formula, symmetry, case, functional, result
Br1 H1 In1, #12, -, DFT-HSE06, theoretical Eg^dir 2.649 eV
Bi1 Cs1 Na2, #166, "neutral Bi_{Na}, 32-atom cell, from the pure elements", DFT-r2SCAN, formation enthalpy 0.88 eV